According to r²SCAN, Li5Ag3Mg4Ge4Te16 (P-4) has a mass per unit volume of 4.54 g/cm3, an energy above the convex hull of competing phases of 7 meV/atom and a cohesive energy Ec of 2.93 eV/atom.
According to r²SCAN+rVV10, GaSe2 (P21/c, no. 14) has a magnetic moment of 0.00 μB per atom.
According to r²SCAN, Ba2InUS6 (P21/c, no. 14) has an E_form of -1.80 eV/atom.
At the r²SCAN level, the (112) surface of TiTaPt4Zn2 (P4/mmm) shows an electron work function of 4.81 eV.